Simulation summary

| Formula | Symmetry | Case | Theory | Remark | Specific surface energy [J m⁻²] |
|---|---|---|---|---|---|
| LiCa$_{3}$Zn(PO$_{4}$)$_{3}$(010) slab | Cc | - | r2SCAN | perhaps lowered by a distortion | 0.84 |
| KTl3Cr2V2Cl10F2 | P1 | (010) surface | r2SCAN | - | 0.13 |